First-principles data

Crystal	Space group	System	Theory	Remark	E_form [eV]
Hf4TaSSe9	P1	neutral Se vacancy (site 5 of 9), 30-atom cell, from the pure elements	PET-OMAD-S (machine-learned potential)	doubtful: it includes the strain energy of another functional's geometry	3.1
Al2B2P3Sb	No. 160	neutral P vacancy (site 3 of 3), pure-element reservoirs, 32-atom supercell	DFT (PBEsol)	-	2.7
MnCo3Se4	P-43m	neutral Mn vacancy, 32-atom cell, from the pure elements	r2SCAN meta-GGA	-	1.1
BeCd2MgTe4	No. 8	neutral Be vacancy, pure-element reservoirs, 48-atom supercell	r2SCAN meta-GGA	-	2.2
Ti2NbIn	P4/mmm	neutral In-on-Nb antisite, 32-atom cell, from the pure elements	DFT (PBEsol)	-	-0.2
Ga2O9Sr3Ta	No. 164	neutral Ga vacancy, pure-element reservoirs, 30-atom supercell	MS1	doubtful: it includes the strain energy of another functional's geometry	10.0
GaNZr2	No. 194	neutral Ga vacancy, pure-element reservoirs, 32-atom supercell	r2SCAN meta-GGA	doubtful	2.7
Ca2Au3Sn2	C2/m	neutral Ca-on-Au antisite (3-fold site), 42-atom cell, from the pure elements	GAM	doubtful: it includes the strain energy of another functional's geometry	1.5
Cr2NPtW	No. 123	neutral W vacancy, pure-element reservoirs, 40-atom supercell	r2SCAN meta-GGA	-	0.0
Nb2MoCrN4	C2/m	neutral Cr-on-Nb antisite, 32-atom cell, from the pure elements	PET-OMat-S (machine-learned potential)	-	1.4
Hf2TiTe6	R-3	neutral Cu interstitial, 36-atom cell, from the pure elements	r2SCAN+D3(BJ)	-	0.5
Ag2Al9Ti	No. 123	neutral Al vacancy (site 1 of 4), pure-element reservoirs, 48-atom supercell	r2SCAN+D3(BJ)	-	0.9
YMnCo4	F-43m	neutral Mn-on-Y antisite, 24-atom cell, from the pure elements	r2SCAN meta-GGA	-	0.4
HfTi4S10	P-3m1	neutral Ti vacancy (site 1 of 2), 45-atom cell, from the pure elements	SOGGA	doubtful: it includes the strain energy of another functional's geometry	5.5
BaPtTe	No. 194	neutral Ba vacancy, pure-element reservoirs, 24-atom supercell	r2SCAN meta-GGA	doubtful	3.7
AlB4N5	Imm2	neutral Al-on-B antisite (site 2 of 2), 50-atom cell, from the pure elements	mBEEF	doubtful: it includes the strain energy of another functional's geometry	1.1